Calculated properties

r2SCAN meta-GGA predicts that S-segregated Mo(001)/TiN(001) coincidence interface (lowest-energy interstitial site, 1 solute per 0.79 nm², 8:9 surface-cell coincidence, twist 45°, TiN strain -0.7% and -0.7%) (remark: not checked against measurements; an idealized interface, with no sites tried inside the TiN) has a segregation energy from a substitutional site in bulk Mo (negative if bound) of -2.17 eV.
ωB97M-V/SMD//B3LYP-D4 predicts that the silicon nitride wet-etch step in which water, aided by H<sub>3</sub>PO<sub>4</sub>, cleaves the Si-N bond of the model cluster Si(OH)<sub>3</sub>-N(SiH<sub>3</sub>)<sub>2</sub> in aqueous solution (extra explicit waters: 3, etchant: 1 M, mechanism: associative) (remark: this method missed its lab check) has a Gibbs energy of the reactant complex relative to the separated reactants (25 °C) of 15.3 kJ/mol, a Gibbs energy of the first transition state relative to the separated reactants (Si-O forms, 25 °C) of 76.6 kJ/mol, a Gibbs energy of the first intermediate relative to the separated reactants (adduct, 25 °C) of 52.7 kJ/mol, a Gibbs energy of the second intermediate relative to the separated reactants (adduct, 25 °C) of 43.1 kJ/mol and a Gibbs energy of the product complex relative to the separated reactants (25 °C) of -1.3 kJ/mol.